Simulation summary

* CoFe₂Mn (No. 65), +3% biaxial strain in the (100) plane: rVV10 magnetic moment 1.8 μB/atom
* ScGa2AlO6 (Cm): PBEsol calculated smallest direct gap 3.164 eV
* Al₄CuIr (No. 123): TPSS (remark: doubtful: it includes the strain energy of another functional's geometry) formation energy -0.3 eV/atom
* LiAgB2C2 (P-3m1): PBEsol volume 9 Å³/atom
* Ca2CdSnF8 (P4mm): optB88-vdW hole mass (harmonic mean over directions) 4.872 m_e
* ordered Sn₀.₁₂₅Si₀.₈₇₅C (No. 160), +2% biaxial strain in the (0001) plane: GFN1-xTB (tight binding) calculated band gap 1.9 eV
* ordered InP₀.₈As₀.₂ (No. 160): PET-MAD-S 1.6 (machine-learned potential) lowest optical phonon at the zone centre (negative if imaginary) 35.02 cm⁻¹
* As₂Nb (No. 139): SevenNet-l3i5 (machine-learned potential) (remark: doubtful: it relaxed to a cell whose proportions differ from the given one's by over 8%) formation energy -0.4 eV/atom
* CaCl2-type Br₂Ca (No. 58): PBE+D3(BJ) static dielectric constant 7
* CsCdClI2 (Pmmm), on the lattice of CsPbClI2: PW91 calculated band gap 1.5 eV
* N₂TaZr (No. 164): PBEsol volume 11 Å³/atom
* ordered CdS₀.₂Se₀.₈ (No. 166): PBEsol volume 22 Å³/atom
* SrPdO2 (P4/mmm): PBE formation energy -1.6 eV/atom
* LuO₂Tl (No. 166): PET-MAD-S 1.6+D3(BJ) (machine-learned potential) (remark: without LO-TO splitting) highest zone-center phonon 492 cm-1
* Co₆NbW (No. 187), -2.4% biaxial strain in the (0001) plane: PBEsol volume 11 Å³/atom
* Cs₄FHI₂ (No. 65): WC volume 39 Å³/atom
* AlIn₂N₄Sc (No. 160), -0.5% biaxial strain in the (0001) plane: PBEsol strain normal to the (0001) plane 0.244 %
* N₆Ti₅Zr (No. 12): PBEsol (remark: doubtful: it includes the strain energy of another functional's geometry) formation energy -1.9 eV/atom
* CdMgO₄Sn₂ (No. 99): LDA volume 14 Å³/atom
* N₅Nb₂Ta₂Ti (No. 12): PBE shortest distance from N to its first shell of neighbours 2.104 Å, longest distance from N to its first shell of neighbours 2.310 Å
* tetragonal PbTiO3 (P4mm), -1.5% biaxial strain in the (100) plane: WC calculated band gap 1.6 eV
* Ge₂Sc₂Se₅ (No. 164): r²SCAN+rVV10 lowest optical phonon at the zone centre (negative if imaginary) -39.09 cm⁻¹
* SnPbO3 (Amm2), -3.6% biaxial strain in the (001) plane: CHGNet 0.3.0 (machine-learned potential) energy relative to the unstrained cell 24.39 meV/atom, mean in-plane stress, positive in tension -8.076 GPa
* ordered Ga₀.₂₅Al₀.₇₅As (No. 38), -3% uniaxial strain along [100]: PBEsol (remark: doubtful) long-wavelength refractive index (mean over directions) 3.226 [measured: Ga0.25Al0.75As (alloy, F-43m): refractive index = 3.027 (film, at 1550 nm, m-line grating coupling)]